Computed values

monoclinic AlTlSSe (Pm)
functional: vdW-DF2
formation enthalpy: -0.58 eV per atom

cubic AlPt₄Ba (F4̄3m)
functional: SCAN+rVV10
formation enthalpy: -0.55 eV per atom

Cd3Mg3S2Se4 (P3m1)
functional: GGA-PBEsol
formation enthalpy: -0.93 eV per atom

monoclinic AlNaSeS (C2)
functional: MS2
remark: doubtful: it includes the strain energy of another functional's geometry
formation enthalpy: -1.22 eV per atom

PdCuSb2 (P-3m1)
functional: r²SCAN
formation enthalpy: -0.21 eV per atom

BaSr3Ni4Si4 (I4mm)
functional: BEEF-vdW
formation enthalpy: -0.47 eV per atom

In2Ga2P3As (Cmm2)
functional: r²SCAN
formation enthalpy: -0.41 eV per atom

cubic CoFeTaSi (F4̄3m)
functional: RPA@PBEsol
remark: doubtful: it includes the strain energy of another functional's geometry
formation enthalpy: -0.33 eV per atom

cubic CuRu₂W (Fm3̄m)
functional: RPA@r2SCAN
formation enthalpy: 0.10 eV per atom

monoclinic In₂H₂O₂SeS (Pm)
functional: r2SCAN+D3(BJ)-ATM
remark: doubtful: it includes the strain energy of another functional's geometry
formation enthalpy: -1.12 eV per atom

hexagonal Y₂C (diyttrium carbide) (P6₃/mmc)
functional: SOGGA
formation enthalpy: -0.26 eV per atom

triclinic AlAuIn₂Sb₂P₂ (P1)
functional: GGA-PBEsol
formation enthalpy: -0.08 eV per atom

orthorhombic GaSc₂N₃ (Pmmn)
functional: DFT-LDA
formation enthalpy: -1.67 eV per atom

MgPb3SnSe5 (R3m)
functional: rev-vdW-DF2
remark: doubtful: it includes the strain energy of another functional's geometry
formation enthalpy: -0.68 eV per atom

rhombohedral PbIn₂BaCl₆ (R3)
functional: WC
remark: doubtful: it includes the strain energy of another functional's geometry
formation enthalpy: -1.39 eV per atom

rhombohedral CaBaF₂ (R3̄m)
functional: DFT-LDA
formation enthalpy: -3.11 eV per atom

rhombohedral Zn₅S₄Se (R3m)
functional: PBEsol+D3(BJ)
remark: doubtful: it includes the strain energy of another functional's geometry
formation enthalpy: -0.79 eV per atom

tetragonal RbHCl₂ (I4/mcm)
functional: DFT-LDA
remark: doubtful: it includes the strain energy of another functional's geometry
formation enthalpy: -1.47 eV per atom

Mg2CdAu3Zn2 (Immm)
functional: SevenNet-0 (machine-learned potential)
formation enthalpy: -0.36 eV per atom

Sc2GeTe (R3m)
functional: HSE
remark: doubtful: it includes the strain energy of another functional's geometry
formation enthalpy: -1.11 eV per atom

cubic BiBa₃O (Pm3̄m)
functional: revTPSS
remark: doubtful: it includes the strain energy of another functional's geometry
formation enthalpy: -1.58 eV per atom

trigonal Ta₂BaF₆ (P3̄1m)
functional: WC
formation enthalpy: -2.64 eV per atom

orthorhombic Bi₂Sc₄AsTe (Cmmm)
functional: MS1
formation enthalpy: -1.04 eV per atom

nitratine (sodium nitrate)
functional: DFT-LDA
remark: doubtful: it includes the strain energy of another functional's geometry
formation enthalpy: -1.26 eV per atom
experimental value: formation enthalpy = -467.85 kJ/mol (298 K)